Al4NiPt3 (R3, no. 146), +3% uniaxial strain along [11-20], other dimensions held / DFT-PBE (remark: doubtful) / density of states within about 0.2 eV of the Fermi level: 0.221 states/eV per atom
LiNiLa2Sb4 (P-4m2, no. 115), -1% biaxial strain in the (100) plane / DFT-PBE / density of states within about 0.2 eV of the Fermi level: 0.410 states/eV per atom / energy relative to the unstrained cell: 1.809 meV/atom / mean in-plane stress, positive in tension: -1.166 GPa
Al2Fe6C (P4/mmm, no. 123) / DFT-PBEsol / volume: 10.8 Å³ per atom
L12 SnMg3 / PET-OMAD-S (machine-learned potential) (remark: without LO-TO splitting) / top optical phonon: 250 cm⁻¹
CdZnSi2O6 (R3) / SevenNet-l3i5 (machine-learned potential) / energy of formation: -2.04 eV per atom
vacancy-ordered double perovskite SnCs2Br6 / PET-OMat-S (machine-learned potential) / volume: 39.8 Å³ per atom
Zr2BiCsO6 (P4/mmm, no. 123) / MACE-MPA-0+D3(BJ) (machine-learned potential) / shear modulus (Hill average): 40.51 GPa / Young's modulus (Hill average): 111.8 GPa / elastic constant C11: 254.0 GPa / elastic constant C12: 99.58 GPa / elastic constant C13: 94.64 GPa / elastic constant C33: 325.1 GPa
ordered In0.25Al0.75Sb (Pmm2, no. 25) / DFT (r2SCAN) / density of states within about 0.2 eV of the Fermi level: 0.576 states/eV per atom